According to r2SCAN, an O vacancy holding two H in amorphous Ga-Zn oxide (Ga:Zn = 1:5) (remark: a learned potential made the glass; not checked against measurements) has a σ over sites of the H insertion energy per atom, from H₂ gas into the vacancy, empty charge state 0, filled charge state 0, EF = CBM of 0.22 eV and a σ over sites of the H insertion energy per atom, from H₂ gas into the vacancy, empty charge state +2, filled charge state 0, EF = CBM of 0.31 eV.